Simulation summary

r²SCAN run on an O vacancy with added 2 H near the interface of SiO2 on GaN(1-100), 0.7 Å into the amorphous SiO2 from interface 1 (remark: one site in one model; includes a wider rearrangement of the stack; not checked against measurements) finished: binding energy (positive if bound) relative to 2 separate atoms of interstitial H 4.6 Å into the amorphous SiO2 (Fermi level at the VBM of GaN) = -0.57 eV, binding energy (positive if bound) relative to 2 separate atoms of interstitial H 4.6 Å into the amorphous SiO2 (Fermi level at mid-gap of GaN) = 0.10 eV